Calculated properties

[rev-vdW-DF2] substitutional Ge on the Mo site in freestanding 2H-MoS2 monolayer (remark: not checked against measurements): formation energy when neutral (from diamond-structure Ge and bcc Mo) = 5.22 eV
[rev-vdW-DF2] interstitial Ti atom located within the sheet of suspended monolayer InSe (remark: the same atoms are lower as another defect; not checked against measurements): neutral formation energy referenced to hcp Ti = 1.72 eV
[r2SCAN+rVV10] an adatom of H on free-standing monolayer 2H-MoTe2 (remark: the same atoms are lower as another defect; not checked against measurements): formation enthalpy of the neutral defect with respect to H2(g) = 1.59 eV
[r2SCAN+rVV10] Al adsorbed on free-standing single-layer 2H-MoSe2 (remark: depends on the cell's size; not checked against measurements): uncharged-defect formation energy (μ_Al from bulk fcc Al) = 2.30 eV